Computed values

We ran PBEsol ΔSCF on r²SCAN+rVV10 geometries on a C atom (bonded to 3 H and O) of intact adsorbed MeOH on pristine (0001) facet of α-phase Al2O3 (coverage 0.73 per nm²) (remark: not checked against measurements) and found that its core-level C 1s binding-energy shift (relative to C bonded to 3 H and O in gaseous MeOH) is 0.16 eV.
When a C atom (in C12H33HfN4; bonded to 2 H, N and C; C-N 1.48 Å, C-C 1.51 Å) of reacted Hf(NEtMe)4 (turned into C12H33HfN4 (with H from the slab, on O)) on OH-terminated α-quartz SiO2(0001) with 9.7 OH nm⁻² as geminal silanols (coverage 0.70 per nm²) is calculated with HSE06 ΔSCF on r²SCAN+rVV10 geometries (remark: not checked against measurements; other products may be lower), the core-level C 1s binding-energy shift (relative to C bonded to 2 H, N and C in gaseous Hf(NEtMe)4) is 0.74 eV.
We ran PBEsol ΔSCF on r²SCAN+rVV10 geometries on a C atom (bonded to 3 H and Al, and to Hf of the surface) of intact adsorbed AlMe2Cl on clean m-HfO2(-111) (coverage 0.76 per nm²) (remark: not checked against measurements) and found that its core-level C 1s binding-energy shift (relative to C bonded to 3 H and Al in gaseous AlMe2Cl) is -1.13 eV.
When a C atom (bonded to 3 H and C; one of 2 alike) of intact adsorbed iPrOH on bare (0001)-oriented cobalt surface (coverage 1.19 per nm²) is calculated with PBEsol ΔSCF on r²SCAN+rVV10 geometries (remark: not checked against measurements; the hole is probably overscreened in this small cell), the core-level C 1s binding-energy shift (relative to C bonded to 3 H and C in gaseous iPrOH, after adding the adsorbate-free surface's work function) is -0.76 eV.
We ran PBEsol ΔSCF on r²SCAN+rVV10 geometries on a C atom (bonded to 3 H and Si; C-Si 1.86 Å; one of 5 alike) of intact adsorbed SiMe3(NHSiMe3) on O-covered Ir(111) (0.25 ML, fcc sites, 2×2) (coverage 0.98 per nm²) (remark: not checked against measurements) and found that its core-level C 1s binding-energy shift (relative to C bonded to 3 H and Si in gaseous SiMe3(NHSiMe3), after adding the adsorbate-free surface's work function) is -0.44 eV.
We ran PBEsol ΔSCF on r²SCAN+rVV10 geometries on a C atom (bonded to 2 H, C and S) of intact adsorbed BuSH on clean RuAl(110) (coverage 1.00 per nm²) (remark: not checked against measurements; at best metastable, as a reacted form is lower) and found that its core-level C 1s binding-energy shift (relative to C bonded to 2 H, C and S in gaseous BuSH, after adding the adsorbate-free surface's work function) is -1.53 eV.
We ran r²SCAN ΔSCF on r²SCAN+rVV10 geometries on a C atom (bonded to 2 H, O and C) of intact adsorbed BuOH on clean TiN(100) (coverage 0.86 per nm²) (remark: not checked against measurements; the hole is probably overscreened in this small cell) and found that its core-level C 1s binding-energy shift (relative to C bonded to 2 H, O and C in gaseous BuOH, after adding the adsorbate-free surface's work function) is -1.39 eV and its final-state (screening) part of the C 1s shift (relative to C bonded to 2 H, O and C in gaseous BuOH, after adding the adsorbate-free surface's work function) is -2.20 eV.
We ran RPBE ΔSCF on r²SCAN+rVV10 geometries on a C atom (in C2H5O; bonded to 2 H, O and C) of reacted EtOH (split into C2H5O (on Ta) and H (on Ta)) on bare Ta(110) (coverage 0.81 per nm²) (remark: not checked against measurements; other products may be lower) and found that its core-level C 1s binding-energy shift (relative to C bonded to 2 H, O and C in gaseous EtOH, after adding the adsorbate-free surface's work function) is -1.31 eV.
We ran PBEsol ΔSCF on r²SCAN geometries on the C_i defect in beta-Si3N4 (space group P6_3/m, no. 176) (charge -2, on the N site with 3 Si at 1.73 to 1.74 Å, atom: C with 1 N at 1.50 Å and 3 Si at 1.80 to 1.83 Å, part of the defect) (remark: such values missed their lab check) and found that its core-level C 1s binding-energy shift (relative to C on Si's site at charge 0) is -6.79 eV.
When a C atom (in C2H6B; bonded to 3 H and B; one of 2 alike) of reacted BMe3 (split into C2H6B (on Si) and CH3 (on Si)) on clean (100) surface of silicon with p(2×2) ordering of buckled dimers (coverage 0.85 per nm²) is calculated with r²SCAN ΔSCF on r²SCAN+rVV10 geometries (remark: not checked against measurements; other products may be lower), the core-level C 1s binding-energy shift (relative to C bonded to 3 H and B in gaseous BMe3) is -0.65 eV, the initial-state part of the C 1s shift (relative to C bonded to 3 H and B in gaseous BMe3) is 1.10 eV and the final-state (screening) part of the C 1s shift (relative to C bonded to 3 H and B in gaseous BMe3) is -1.75 eV.
When a C atom (bonded to 1 H at 1.09 Å and 3 Si at 2.00 to 2.02 Å; 3.0 Å from the defect's centre; 0.5 Å into the amorphous SiO2 from the interface at the Si face (0001) of 4H-SiC) at an O vacancy (charge 0; 2.0 Å into the amorphous SiO2 from the interface at the Si face (0001) of 4H-SiC) in a stack of SiO2/4H-SiC structure (polar faces) after nitridation is calculated with HSE06 ΔSCF (remark: atoms' shifts narrowly missed their lab check; one small model of the interface; includes this model's interface dipole), the core-level C 1s binding-energy shift (relative to the mean line inside the 4H-SiC without the defect) is 0.62 eV.
We ran r²SCAN ΔSCF on r²SCAN+rVV10 geometries on a C atom (in CO; bonded to O, and to 3 Mo of the surface) of reacted tricarbonyl(2,3-dimethylbutadiene)ruthenium (split into C8H10O2Ru (on Mo and O) and CO (on Mo)) on 0.5 ML O(3-fold hollow)/Mo(110)-(2×1) (coverage 0.89 per nm²) (remark: not checked against measurements; other products may be lower) and found that its core-level C 1s binding-energy shift (relative to C bonded to O and Ru in gaseous Ru(dmbd)(CO)3, after adding the adsorbate-free surface's work function) is -2.61 eV, its initial-state part of the C 1s shift (relative to C bonded to O and Ru in gaseous Ru(dmbd)(CO)3, after adding the adsorbate-free surface's work function) is 0.44 eV and its final-state (screening) part of the C 1s shift (relative to C bonded to O and Ru in gaseous Ru(dmbd)(CO)3, after adding the adsorbate-free surface's work function) is -3.05 eV.